Computed values

- orthorhombic AuSSb (space group Pca2_1): derived from AMSET without the carriers' screening of phonons (r²SCAN's bands fitted to HSE06's, with spin-orbit coupling), and from the phonons' Boltzmann equation (r²SCAN+D4) ZT_max (n-type, T = 600 K, κ_ph scaled from 300 K) 0.544
- Cu4HfSe4 (space group I-42m): derived from AMSET without the carriers' screening of phonons (r²SCAN's bands fitted to HSE06's, with spin-orbit coupling), and from the phonons' Boltzmann equation (r²SCAN) ZT_max (n-type, T = 600 K, κ_ph scaled from 300 K) 0.609
- orthorhombic GaLiSTe (space group Pna2_1), temperature: 300: derived from AMSET without the carriers' screening of phonons (r²SCAN's bands fitted to HSE06's, with spin-orbit coupling), and from the phonons' Boltzmann equation (r²SCAN+rVV10) ZT_max (n-type, T = 600 K, κ_ph scaled from 300 K) 0.289
- tetragonal ordered Mg0.5Hg0.5Te (space group I-42d), temperature: 300: derived from AMSET without the carriers' screening of phonons (r²SCAN's bands fitted to HSE06's, with spin-orbit coupling), and from the phonons' Boltzmann equation (r²SCAN+rVV10) ZT_max (n-type, T = 600 K, κ_ph scaled from 300 K) 0.414
- rhombohedral LaSe2Tl (space group R-3m): derived from AMSET without the carriers' screening of phonons (r²SCAN's bands fitted to HSE06's, with spin-orbit coupling), and from the phonons' Boltzmann equation (r²SCAN+rVV10) ZT_max (n-type, T = 600 K, κ_ph scaled from 300 K) 0.58
- SrLa2Se4 (space group I-42d): derived from AMSET without the carriers' screening of phonons (r²SCAN's bands fitted to HSE06's, with spin-orbit coupling), and from the phonons' Boltzmann equation (r²SCAN+rVV10) ZT_max (n-type, T = 600 K, κ_ph scaled from 300 K) 0.36
- tetragonal Ag2MgSiTe4 (space group I-42m): derived from AMSET without the carriers' screening of phonons (r²SCAN's bands fitted to HSE06's, with spin-orbit coupling), and from the phonons' Boltzmann equation (r²SCAN+rVV10) ZT_max (n-type, T = 600 K, κ_ph scaled from 300 K) 0.7
- rhombohedral AlCOSc (space group R-3m), temperature: 300: derived from AMSET without the carriers' screening of phonons (r²SCAN's bands fitted to HSE06's, with spin-orbit coupling), and from the phonons' Boltzmann equation (r²SCAN) ZT_max (n-type, T = 600 K, κ_ph scaled from 300 K) 0.1218
- rhombohedral InS6Sc3 (space group R3): derived from AMSET without the carriers' screening of phonons (r²SCAN's bands fitted to HSE06's, with spin-orbit coupling), and from the phonons' Boltzmann equation (r²SCAN) ZT_max (n-type, T = 600 K, κ_ph scaled from 300 K) 0.305
- triclinic BiO6VZn2 (space group P-1): derived from AMSET without the carriers' screening of phonons (r²SCAN's bands fitted to HSE06's, with spin-orbit coupling), and from the phonons' Boltzmann equation (r²SCAN) ZT_max (n-type, T = 600 K, κ_ph scaled from 300 K) 0.101
- monoclinic HfTe3Tl2 (space group P2_1/m): derived from AMSET without the carriers' screening of phonons (r²SCAN's bands fitted to HSE06's, with spin-orbit coupling), and from the phonons' Boltzmann equation (r²SCAN+rVV10) ZT_max (n-type, T = 600 K, κ_ph scaled from 300 K) 0.846
- tetragonal ordered Ge0.5Si0.5S2 (space group I-4): derived from AMSET without the carriers' screening of phonons (r²SCAN's bands fitted to HSE06's, with spin-orbit coupling), and from the phonons' Boltzmann equation (r²SCAN) ZT_max (n-type, T = 600 K, κ_ph scaled from 300 K) 0.0477
- tetragonal HfMgN2 (space group I4_1/amd): derived from AMSET without the carriers' screening of phonons (r²SCAN's bands fitted to HSE06's, with spin-orbit coupling), and from the phonons' Boltzmann equation (r²SCAN) ZT_max (n-type, T = 600 K, κ_ph scaled from 300 K) 0.0345
- wurtzite-stannite CdCu2S4Si: derived from AMSET without the carriers' screening of phonons (r²SCAN's bands fitted to HSE06's, with spin-orbit coupling), and from the phonons' Boltzmann equation (r²SCAN) ZT_max (n-type, T = 600 K, κ_ph scaled from 300 K) 0.139
- monoclinic LaSe6Y3 (space group P2_1/m): derived from AMSET without the carriers' screening of phonons (r²SCAN's bands fitted to HSE06's, with spin-orbit coupling), and from the phonons' Boltzmann equation (r²SCAN+rVV10) ZT_max (n-type, T = 600 K, κ_ph scaled from 300 K) 0.127
- rhombohedral Bi2S2Te (space group R-3m): derived from AMSET without the carriers' screening of phonons (r²SCAN's bands fitted to HSE06's, with spin-orbit coupling), and from the phonons' Boltzmann equation (r²SCAN+rVV10) ZT_max (n-type, T = 600 K, κ_ph scaled from 300 K) 0.254